Calculated properties

## Al₄Ir₅Mo (space group P4/mmm), (101) face, thickness t = 8.6 Å
r2SCAN results
surface energy: 2.9 J/m2

## Y₃Si (space group Pnma), (010) face, thickness t = 9.0 Å
PBEsol results
surface energy: 1.2 J/m2

## Nb2BAs (space group P63/mmc), (11-20) surface, 5.0 Å film
PBEsol results
surface energy: 2.8 J/m2

## beta-polonium, (10-10) face, thickness t = 9.6 Å
PBEsol results
surface energy: 0.4 J/m2